formula; space group; case; method; calculated band gap [eV]
Ta₃Mo₅(100) surface; #139; 11.2 Å thick layer; HSE06; 0.00
Ta5Nb4Pt; -; (110) film, about 9 Å thick ({110} on the underlying cubic axes), with Zr for the outermost Nb; r2SCAN; 0.00
Cu₂ZnSnSeTe₃(010) surface; #8; 8.5 Å thick layer; PBEsol; 0.97
HfCuGa; P-62m; -; PBEsol; 0.00
Pd2NiTe2; Ibam; (110) surface, 10.9 Å film; BEEF-vdW; 0.00
ordered Sc₀.₄In₀.₄Ga₀.₂N(010) surface; #71; 9.1 Å thick layer; r2SCAN+rVV10; 1.14
ScAgTe₂(001) surface; #113; 18.2 Å thick layer; mBEEF; 0.84
Hf6GaSb2; P-62m; -; HISS; 0.00